Calculated properties

rVV10 predicts that the (100) surface of NpNi2Ge2 (I4/mmm) (8.0 Å film) (remark: not the ground state) has an electronic density of states near the Fermi level (within about 0.2 eV) of 1.130 states/eV per atom, a spin polarization around the Fermi energy of 53.28 % and a largest local magnetic moment (spin contribution) of 3.729 Bohr magnetons.
DFT-HSE06 predicts that HfSi₂Ta₂Zr(100) surface (I4mm) (d_slab = 3.8 Å) has an electronic density of states near the Fermi level (within about 0.2 eV) of 0.997 states/eV per atom.
TM predicts that MgMo₂Si₂(100) surface (P4/mbm) (d_slab = 13.2 Å) has an electronic density of states near the Fermi level (within about 0.2 eV) of 0.622 states/eV per atom.
DFT-r2SCAN gives Co₂YZr(110) surface (P4/mmm) (d_slab = 9.0 Å) an electronic density of states near the Fermi level (within about 0.2 eV) of 0.783 states/eV per atom.
DFT-PBEsol gives Mg₃Y₂(110) surface (P4/mmm) (d_slab = 10.5 Å) an electronic density of states near the Fermi level (within about 0.2 eV) of 1.048 states/eV per atom.
DFT-HSE06 predicts that the (11-20) surface of BaPd2Au (R-3m) (4.6 Å film) has an electronic density of states near the Fermi level (within about 0.2 eV) of 0.454 states/eV per atom.
vdW-DF3-opt1 predicts that Ge₄MoW(110) surface (P4/mmm) (d_slab = 7.0 Å) has an electronic density of states near the Fermi level (within about 0.2 eV) of 0.764 states/eV per atom.
DFT-PBEsol predicts that the (001) surface of Mg2Au9 (C2/m) (18.7 Å film) has an electronic density of states near the Fermi level (within about 0.2 eV) of 0.289 states/eV per atom.